The Mg_Sc defect (11-fold site) in rhombohedral Sc₄Pt₂Zn (#166) (1 of 16 replaced) was studied in r2SCAN+SOC, where its substitutional energy equals 0.26 eV.
Within HSE12s, cubic Rb₂MgCdF₆ (#225) is found to have an electron band mass of 0.54 m_0.